Simulation summary

| formula | space group | functional | Reuss bulk modulus at 300 K by r2SCAN+U [GPa] |
|---|---|---|---|
| Gd<sub>2</sub>CuS<sub>2</sub>O<sub>14</sub>Te<sub>2</sub> | P-1, triclinic | r2SCAN+U, Reuss's bound at 300 K | 48.8 |